Calculations on CaMoF$_{5}$ (C2/c, #15) with r²SCAN+U yield a heat capacity per unit mass at constant volume and 298 K of 0.645 J/g·K. Calculations on MgSiAsP (I2$_{1}$2$_{1}$2$_{1}$, #24) with r2SCAN yield a heat capacity per unit mass at constant volume and 298 K of 0.541 J/g·K. Calculations on Ca$_{3}$Bi$_{2}$ (calcium bismuthide) (P$\bar{3}$m1, #164) with r²SCAN+rVV10 yield a heat capacity per unit mass at constant volume and 298 K of 0.224 J/g·K. Calculations on AgCuGa$_{2}$O$_{4}$ (P$\bar{6}$m2, #187) with r2SCAN yield a heat capacity per unit mass at constant volume and 298 K of 0.415 J/g·K. With r²SCAN+rVV10, we obtain for Ba$_{2}$HBr$_{2}$F (P$\bar{4}$m2, #115) a heat capacity per unit mass at constant volume and 298 K of 0.283 J/g·K. Calculations on RbVO(PO4) (P212121) with r²SCAN+U yield a heat capacity per unit mass at constant volume and 298 K of 0.557 J/g·K. With r²SCAN+rVV10, we obtain for C18H14MnN8O4 (P-1) a heat capacity per unit mass at constant volume and 298 K of 1.16 J/g·K. With r2SCAN, we obtain for ZnSiAsP (I2$_{1}$2$_{1}$2$_{1}$, #24) a heat capacity per unit mass at constant volume and 298 K of 0.434 J/g·K. Calculations on SrAgF$_{4}$ (C2/m, #12) with r2SCAN yield a heat capacity per unit mass at constant volume and 298 K of 0.493 J/g·K. Calculations on UK2Cl6 (P-1) with r²SCAN+U yield a heat capacity per unit mass at constant volume and 298 K of 0.407 J/g·K. Calculations on MgZrRhAl (F$\bar{4}$3m, #216) with r2SCAN yield a heat capacity per unit mass at constant volume and 298 K of 0.368 J/g·K. Calculations on BaNiTeO$_{6}$ (P312, #149) with r²SCAN+U yield a heat capacity per unit mass at constant volume and 298 K of 0.389 J/g·K. With r2SCAN, we obtain for Pb$_{2}$UTeO$_{8}$ (P2$_{1}$/c, #14) a heat capacity per unit mass at constant volume and 298 K of 0.264 J/g·K. Calculations on SrMn(BO$_{3}$)$_{2}$ (R$\bar{3}$, #148) with r²SCAN+U yield a heat capacity per unit mass at constant volume and 298 K of 0.599 J/g·K. With r2SCAN, we obtain for SrLaCuGaO5 (Cm) a heat capacity per unit mass at constant volume and 298 K of 0.420 J/g·K. With r²SCAN+rVV10, we obtain for Cs$_{2}$KBP$_{2}$ (C2/m, #12) a heat capacity per unit mass at constant volume and 298 K of 0.353 J/g·K.